{"formula": "individual Zn adatom at the Rh(111) B-step with triangular microfacets", "xc": "transition-state theory on r2SCAN+rVV10 with PBEsol's prefactor", "remark": "this method missed its lab check on barriers; the slab's magnetism may be an artefact; only a scale, as the barrier is under 3 kT", "rate per path of hopping on the terrace (250 °C) [s⁻¹]": 1.4e+11, "rate per path of hopping on the terrace (400 °C) [s⁻¹]": 2.5e+11}